Na2SnS3 (C2/c): calculated and measured properties

### Density
| source | value | notes |
|---|---|---|
| DFT-r2SCAN | 3.4 g/cm³ | calculated |
| measured | 3.39 g/cm³ | α (low-temperature), monoclinic, experimental density |
| measured | 3.43 g/cm³ | α (low-temperature), monoclinic, calculated from X-ray cell |